Calculated properties

Q: What does GGA-PBEsol give for IrRuSrSi$_2$(100) surface [I$\bar{4}$m2] (t$_{film}$ = 10.4 Å)?
A: The workfunction is 4.06 eV.

Task: estimate the LDA result for the (101) surface of CoGe2 [I4/mcm] (7.5 Å film).
Answer: workfunction 4.87 eV

Q: What does HSE06 give for Au$_7$Pd$_2$Ca$_3$(100) surface [C2/m] (t$_{film}$ = 13.5 Å)?
A: The workfunction is 3.78 eV.

Task: estimate the N12 result for GaAuZr(010) surface [Pnma] (t$_{film}$ = 8.0 Å).
Answer: workfunction 3.89 eV

Q: What does TM give for a 2D slab of WNb$_3$Se$_8$?
A: The workfunction is 5.49 eV.

Task: estimate the GGA-PBEsol result for Fe$_2$Sc$_3$Mg(110) surface [P4/mmm] (t$_{film}$ = 4.4 Å).
Answer: workfunction 2.82 eV

Q: What does rMS-RPBEl give for the (001) surface of Ti5CN4 [I4/mmm] (10.6 Å film)?
A: The workfunction is 2.41 eV.

Task: estimate the r2SCAN+D3(BJ)-ATM result for the (101) surface of Sc3Ir2Zn [P4/mmm] (6.1 Å film).
Answer: workfunction 3.54 eV